DFT results

perovskite MgGeO3 (Pnma) by r2SCAN -> lattice constant a 5.131 Å, unit-cell edge length b 7.232 Å, lattice parameter c 4.942 Å, theoretical density 5.249 g/cm^3, avg. NN distance r_NN 1.920 Å, shortest interatomic distance d_min 1.882 Å; vs expt.: MgGeO3 (ilmenite, R-3): density 4.97 g/cm³